Calculated properties

| crystal | symmetry | system | theory | remark | W local moment for q = 0 (PAW sphere) [μB] | W local moment for q = -1 (PAW sphere) [μB] |
|---|---|---|---|---|---|---|
| ordered Hf0.5Zr0.5O2 | P-1 | W_Hf center, atomically ordered alloy | r2SCAN | the spin is unsure | 1.64 | 0.94 |